otherwise clean Si(001)-2×1, reaction BCl* → B* + Cl* (decomposition of an adsorbed fragment; the group's Cl moves to a surface Si atom that is two bonds from its site) bridging the two atoms of one dimer (Si and Si), 2.36 nm² cell / transition-state theory on r2SCAN+rVV10 (remark: this method missed its lab check on barriers) / log k (base 10, s⁻¹), 400 °C: 3.6 / log k (base 10, s⁻¹), 600 °C: 5.6 / log k (base 10, s⁻¹), 800 °C: 6.8 / log k (base 10, s⁻¹), 1000 °C: 7.7